Calculated properties

orthorhombic La2Ni3 (space group Cmcm), (010) face
functional: RPBE
adsorption energy of whole N2 in RPBE: -1.15 eV

cubic BaPdSi (space group P2_13), (110) face
functional: RPBE
adsorption energy of whole N2 in RPBE: -0.09 eV

orthorhombic PrIr2B2 (space group Fddd), (111) face
functional: RPBE
adsorption energy of whole N2 in RPBE: -0.19 eV

triclinic Fe3Al2Si3 (space group P-1), (010) face
functional: RPBE
adsorption energy of whole N2 in RPBE: -0.61 eV

orthorhombic TiTa6MoP8 (space group Cmm2), (001) face
functional: RPBE
adsorption energy of whole N2 in RPBE: -1.25 eV

Ba32Ga12O (space group P1), (001) surface
functional: RPBE
adsorption energy of whole N2 in RPBE: -1.09 eV

hexagonal EuCo5 (space group P6/mmm), (10-10) face
functional: RPBE
adsorption energy of whole N2 in RPBE: -0.94 eV

monoclinic Sc3SiTe2 (space group C2/m), (131) face
functional: RPBE
adsorption energy of whole N2 in RPBE: -0.22 eV

monoclinic Ca4NiGe3 (space group C2/m), (100) face
functional: RPBE
adsorption energy of whole N2 in RPBE: -0.97 eV

orthorhombic Ba2Si (dibarium silicide) (space group Pnma), (001) face
functional: RPBE
adsorption energy of whole N2 in RPBE: -0.23 eV

hexagonal Sc2Ru3Si (space group P6_3/mmc), (0001) face
functional: RPBE
adsorption energy of whole N2 in RPBE: -0.56 eV

LaNi2Zn3 (space group P6/mmm), (30-31) surface
functional: RPBE
adsorption energy of whole N2 in RPBE: -0.59 eV

rhombohedral La2NF (space group R-3m), (0001) face
functional: RPBE
adsorption energy of whole N2 in RPBE: -1.26 eV

Pr2Co2Al (space group C2/c), (11-1) surface
functional: RPBE
adsorption energy of whole N2 in RPBE: -1.11 eV

Y2MgNi2 (space group P4/mbm), (110) surface
functional: RPBE
adsorption energy of whole N2 in RPBE: -1.26 eV

hexagonal YNi2Zn3 (space group P6/mmm), (10-10) face
functional: RPBE
adsorption energy of whole N2 in RPBE: -0.21 eV

cubic La4AlTe3 (space group Pm-3m), (100) face
functional: RPBE
adsorption energy of whole N2 in RPBE: -1.04 eV

monoclinic Y12Bi3RhSe8 (space group C2/m), (132) face
functional: RPBE
adsorption energy of whole N2 in RPBE: -0.50 eV

orthorhombic SmNiGa (space group Pnma), (101) face
functional: RPBE
adsorption energy of whole N2 in RPBE: -0.48 eV

Li4BaZn (space group Pmmm), (010) surface
functional: RPBE
adsorption energy of whole N2 in RPBE: -1.32 eV

MoCoP (space group P-62m), (11-21) surface
functional: RPBE
adsorption energy of whole N2 in RPBE: -0.60 eV

orthorhombic ScNi4Ge (space group Cccm), (110) face
functional: RPBE
adsorption energy of whole N2 in RPBE: -1.52 eV

hexagonal Mo2Co3Si (space group P6_3/mmc), (11-22) face
functional: RPBE
adsorption energy of whole N2 in RPBE: -0.66 eV

monoclinic Ca2Y4NiGaGe4 (space group P2_1/m), (001) face
functional: RPBE
adsorption energy of whole N2 in RPBE: -1.73 eV